Calculated properties

CeCs2I6Li (Fm-3m, cubic)
functional: r2SCAN+U
magnitude of the Ce spin magnetic moment with spin-orbit coupling: 1.02 Bohr magnetons
total spin mag. moment incl. SO coupling: 0.99 μB per formula unit

AuNiSe2 (R-3m, rhombohedral)
functional: DFT-r2SCAN
magnitude of the Ni spin magnetic moment with spin-orbit coupling: 0.81 Bohr magnetons

HfZr2Fe (C2/m)
functional: DFT-r2SCAN
magnitude of the Zr spin magnetic moment with spin-orbit coupling: 0.17 Bohr magnetons
magnitude of the Fe spin magnetic moment with spin-orbit coupling: 1.62 Bohr magnetons

AuCu4U (F-43m, cubic)
functional: DFT-r2SCAN
magnitude of the U spin magnetic moment with spin-orbit coupling: 2.00 Bohr magnetons